Simulation summary

1. monoclinic HfO2 in #14, pair made of a substitutional S impurity at the O site and a substitutional Ti impurity at the Hf site, charge -2, spin 1, on the O site with 3 Hf at a mean 2.08 Å, about C1 symmetry, nucleus: Hf with 6 O at 2.05 to 2.32 Å and 1 S at 2.36 Å, 4.42 Å from the atom with the most spin: HSE06 (remark: hardly checked against measurements for such a metal; the isotropic part lacks core polarization) smallest-magnitude principal value of the ¹⁷⁷Hf hyperfine tensor 5.39 MHz, ¹⁷⁷Hf HFC principal value A_ii (second largest in magnitude) 5.90 MHz, hafnium-177 hyperfine interaction tensor eigenvalue farthest from zero 6.44 MHz
2. HfZrO4 in Pc, C on O's site next to W on Hf's site, polar orthorhombic phase, Hf and Zr in alternate (001) planes, charge +1, spin 1/2, on the O site with 2 Hf and 1 Zr at a mean 2.11 Å, about C1 symmetry, nucleus: Hf with 6 O at 2.03 to 2.23 Å and 1 C at 2.36 Å, 2.36 Å from the atom with the most spin: HSE06 (remark: hardly checked against measurements for such a metal; this charge is never the stable one; the isotropic part lacks core polarization) smallest-magnitude principal value of the ¹⁷⁷Hf hyperfine tensor -9.83 MHz, ¹⁷⁷Hf HFC principal value A_ii (second largest in magnitude) -10.0 MHz, hafnium-177 hyperfine interaction tensor eigenvalue farthest from zero -11.4 MHz